SiH₂Cl on the Si-terminated (112) surface of tetragonal MoSi₂ bearing 2.4 (CH₃)₃CN species per nm², 1.65 nm² cell; rev-vdW-DF2 (remark: this method missed its lab check on clean surfaces); formation energy w.r.t. SiH₄(g) + HCl(g) + H₂(g): -1.34 eV
CHCF₂(ads) on Rh(100); RPBE//rev-vdW-DF2 (remark: the same calculation in rev-vdW-DF2 missed its lab check); formation energy w.r.t. CH₄(g) + HF(g) + H₂(g): 3.99 eV